{"compound": "MoGeO2", "space_group": "R-3m", "system": "(11-20) face, slab thickness = 8.4 Å", "method": "r2SCAN+rVV10", "E_surf [J/m^2]": 1.3}
{"compound": "CsTlZn2Sb2", "space_group": "P-3m1", "system": "(11-20) surface, 4.5 Å film", "method": "r²SCAN", "E_surf [J/m^2]": 0.3}